| Crystal | Space group | System | Method | Remark | Theoretical bandgap energy [eV] |
|---|---|---|---|---|---|
| yttrium lutetium oxide (YLuO3) | Pnma | +3% (100) biaxial strain | PBE0 | - | 6.36 |
| Ni-Ag-In compound Ni3AgIn5 | I-4m2 | at the lattice parameters of Au3AgIn5 | WC | - | 0.00 |
| In3P2Sb | P31m | at the lattice parameters of In3As2Sb | r²SCAN | - | 0.00 |
| C14H8Se2 | P21/c | under 6 GPa pressure | DD-r2SCANH | - | 3.46 |
| Mn-Co compound MnCo8 | I4/mmm | - | r²SCAN | - | 0.00 |
| strontium lanthanum ruthenium oxide (Sr2LaRuO6) | P4/mmm | at the lattice parameters of Sr2ScRuO6 | PBEsol+DMFT | - | 0.00 |
| Mn-Co-Fe compound MnCoFe2 | P4/mmm | ε = +1.5% along [001], all other strain components zero | PBEsol+DMFT | - | 0.00 |
| Fe2CoMn3 | P2/m | - | HSE | not the ground state; doubtful | 0.00 |